## 1T-NbS2 (space group P-3m1), at 1 GPa
LDA results
volume: 17.5 Å3/atom